compound  system  method  remark  enthalpy relative to the separated reactants at 298 K [kJ mol⁻¹]
an intermediate of the gas-phase ligand exchange TiBr4 + Al(C2H5)3 → Ti(C2H5)Br3 + Al(C2H5)2Br  singlet, with both the old and the new bonds  ωB97M-V//ωB97X-D3(BJ)  not checked against measurements  -43.5